Simulation summary

La4RuPd (C2/c) by r²SCAN => electrons per atom (filled shells, La 5d) 2.1, band centre from the Fermi level (filled shells, La 5d) -1.68 eV, electrons per atom (filled shells, La 4f) 0.2, band centre from the Fermi level (filled shells, La 4f) -1.95 eV, electrons per atom (filled shells, Ru 4d) 7.4, band centre from the Fermi level (filled shells, Ru 4d) -2.40 eV
SnZnAg (C2/m) by r²SCAN => states at Fermi level with spin-orbit coupling 0.29 per eV per atom
Ag2HgGeS4 (Pc) by r²SCAN => mean Bader basin volume (Ag) 22.2 Å³, mean Bader basin volume (Hg) 24.6 Å³, mean Bader basin volume (Ge) 13.2 Å³, mean Bader basin volume (S) 25.8 Å³
TlSbO4 (Cmmm) by r2SCAN shifted to the HSE06 gap => refractive index at 589 nm (along a) 2.32, refractive index at 589 nm (along b) 2.44, refractive index at 589 nm (along c) 2.35
CaMnPa2O8 (Cmmm) by r²SCAN => energy of formation -3.23 eV/atom
InCuSrP2 (C2/m) by r²SCAN => volume 24.2 Å³/atom
La3InSe6 (Cmc21) by r2SCAN+rVV10 => bulk modulus 52 GPa
Chevrel phase LiMo6Se8 (R-3) by r²SCAN => electrons per atom (filled shells, Mo 4d) 5.2, band centre from the Fermi level (filled shells, Mo 4d) -2.46 eV, electrons per atom (filled shells, Se 4p) 4.4, band centre from the Fermi level (filled shells, Se 4p) -3.25 eV
AlPd2Mg2 (Immm) by r²SCAN => width of hyperbolic range 0.00 eV, mean interband ε2 from 800 to 2500 nm 24
Sn3CuPt12 (P4/mmm) by r²SCAN => interband ε2 (0.5 eV) 50, interband ε2 (0.75 eV) 29, interband ε2 (1 eV) 32, interband ε2 (1.25 eV) 39, interband ε2 (1.5 eV) 47, interband ε2 (2 eV) 33
Fe2Ag2Sr3O5S2 (I4/mmm) by r²SCAN => mean Bader charge (Ag) 0.31 e, mean Bader charge (Sr) 1.59 e, mean Bader charge (Fe) 1.73 e, mean Bader charge (O) -1.34 e, mean Bader charge (S) -1.08 e
C4H10NO5P (P-1) by r2SCAN+rVV10 => mean Bader basin volume (C) 7.8 Å³, mean Bader basin volume (H) 5.6 Å³, mean Bader basin volume (P) 3.0 Å³, mean Bader basin volume (O) 15.3 Å³, mean Bader basin volume (N) 14.5 Å³
TlLi2IO6 (R3) by r²SCAN => energy of formation -1.07 eV/atom
TiU2K2S6 (C2/m) by r2SCAN+rVV10 => nearest neighbours (Ti–S) 2.54 Å, nearest neighbours (U–S) 2.72 Å, nearest neighbours (K–S) 3.15 Å
AgCu2Y2 (Cmmm) by r²SCAN => width of hyperbolic range 0.00 eV, mean interband ε2 from 800 to 2500 nm 42
Sc3HfP4 (Cmmm) by r²SCAN => interband ε2 (3 eV) 12, interband ε2 (5 eV) 9.4
SnCuSbS4 (Imma) by r²SCAN => states at the Fermi level per eV per atom of its element (Cu 3d) 0.16, states at the Fermi level per eV per atom of its element (Sn 5s) 0.11, states at the Fermi level per eV per atom of its element (Sn 5p) 0.009, states at the Fermi level per eV per atom of its element (Sb 5s) 0.19, states at the Fermi level per eV per atom of its element (Sb 5p) 0.011, states at the Fermi level per eV per atom of its element (S 3p) 0.21
La6CSe5 (C2/m) by r2SCAN+rVV10 => plasma frequency 3.57 eV, rms Fermi velocity 5.34 ×10⁵ m/s, resistivity times mean free path 21.7 ×10⁻¹⁶ Ω m², lowest plasma frequency 3.45 eV, highest plasma frequency 3.68 eV, resistivity times mean free path along best axis 20.8 ×10⁻¹⁶ Ω m²
CaBaSi (Pnma) by r²SCAN => elastic constant (C44) 27.3 GPa, elastic constant (C55) 18.7 GPa, elastic constant (C66) 23.8 GPa
ZnPtNiMn (I-4m2) by r²SCAN => calculated band gap 0.00 eV
Zn3AuY (P21/m) by r²SCAN => volume 17.9 Å³/atom
PtTi6As2 (P-62m) by r²SCAN => states at Fermi level with spin-orbit coupling 0.72 per eV per atom
BiSbTe3 (R3m) by HSE => calculated least direct gap 0.64 eV, calculated band gap with spin-orbit coupling 0.06 eV, calculated least direct gap with spin-orbit coupling 0.14 eV
ZnCd2MgSe4 (I-4) by r2SCAN+rVV10 => shear modulus 18.0 GPa, Young's modulus 48.8 GPa, Poisson ratio 0.35, density 5.00 g/cm³, hydrostatic bulk modulus 56.1 GPa, universal anisotropy index 1.1